crystal & space group & system & functional & remark & substitution energy [eV] \\
\hline
NpH$_{2}$ (neptunium hydride) & Fm$\bar{3}$m, #225 & Zr atom occupying a Np lattice site, 1/8 substitution & DFT (LDA) & not the ground state & -2.28 \\